tetragonal scheelite BiVO$_4$ [I4$_1$/a] | PET-MAD-S 1.6 (machine-learned potential) | lowest Γ-point phonon frequency excluding acoustic modes (imaginary reported as negative) 57.74 cm⁻¹